tetragonal YAgSe₂ [P4̄2₁m, No. 113] / r²SCAN / lattice parameter a 6.777 Å / c lattice constant 4.284 Å
rhombohedral MgV₂O₄ [R3m, No. 160], Au dopant on a Mg site (Au_Mg) (4-fold site), site fraction 1/4 / r²SCAN / lattice parameter a 5.882 Å / c lattice constant 15.12 Å / mean distance between the dopant and its 4 nearest neighbours 2.200 Å / relative change in volume per atom 2.558 %